- In-Ga-Zn oxide (amorphous, 4:1:1 metal atomic ratio), In atom (with a share of the trapped electrons; neighbours O at 2.12, 2.14, 2.20 and 2.63 Å; nearest metal In at 2.69 Å; 2.9 Å from the defect) at interstitial H (charge -1; as a hydroxyl; nearest metals In at 2.4 Å, In at 2.4 Å, In at 2.5 Å, In at 2.9 Å and Ga at 3.0 Å): HSE06 ΔSCF on r²SCAN geometries (remark: not checked against measurements; a learned potential made the glass; metals trap two of the electrons, and in HSE06 such forms are almost never as stable as charge +1; includes a lasting rearrangement of the glass; without the cell's charged background, about 0.2 eV higher per unit of positive charge) core-level In 3d binding-energy shift (relative to its element's mean in the defect-free film) 0.16 eV
- InGaZnO$_{4}$ (amorphous), In atom (with a share of the trapped electrons; neighbours O at 2.15, 2.18, 2.25 and 2.29 Å; nearest metal In at 2.82 Å; 4.57 Å from the defect) at interstitial H (charge -1; as a hydroxyl; nearest metals In at 2.5 Å, In at 2.5 Å, In at 2.6 Å, Zn at 2.9 Å and Ga at 3.1 Å): r²SCAN ΔSCF (remark: not checked against measurements; a learned potential made the glass; metals trap two of the electrons, and in HSE06 such forms are almost never as stable as charge +1; includes a lasting rearrangement of the glass; without the cell's charged background, about 0.2 eV higher per unit of positive charge) core-level In 3d binding-energy shift (relative to its element's mean in the defect-free film) -0.25 eV
- amorphous In-Zn-O with In:Zn = 1:1, In atom (neighbours O at 2.09, 2.15, 2.20, 2.28 and 2.35 Å; H at 1.97 Å; nearest metal In at 3.36 Å; 1.97 Å from the defect) at an O vacancy holding one H (charge +1; as H on metal; the missing O was bonded to 4 In; nearest metals In at 2.1 Å, In at 2.1 Å, In at 2.4 Å, In at 2.5 Å and In at 3.6 Å): r²SCAN ΔSCF (remark: not checked against measurements; a learned potential made the glass; without the cell's charged background, about 0.2 eV higher per unit of positive charge) core-level In 3d binding-energy shift (relative to its element's mean in the defect-free film) -0.03 eV
- amorphous In-Zn-O with In:Zn = 5:1, metal atom (of those within 4 Å) whose 1s level changes most at an O vacancy (charge +2): r²SCAN ΔSCF (remark: not checked against measurements; a learned potential made the glass; without the cell's charged background, about 0.2 eV higher per unit of positive charge; some sites aren't minima in HSE06; some sites include a lasting rearrangement of the glass) core-level In 3d binding-energy shift (relative to its element's mean in the defect-free film, mean over 7 sites where that is In) 0.39 eV, core-level In 3d binding-energy shift (relative to its element's mean in the defect-free film, lowest of 7 sites where that is In) -0.08 eV, core-level In 3d binding-energy shift (relative to its element's mean in the defect-free film, highest of 7 sites where that is In) 0.57 eV